Formula  Space group  Theory  Shortest bond length from Ge to its first coordination sphere [Å]  Maximum first-shell bond length around germanium [Å]
ZrTi3Si2Ge2  Pm  r²SCAN  2.465  2.875
GeRb2S3  C2/m, #12  GGA-PBEsol  2.171  2.303
Ge3N8Si3  Pm, #6  GGA-PBE  1.823  1.870
B12GeC2  Cm  GGA-PBEsol  1.967  2.115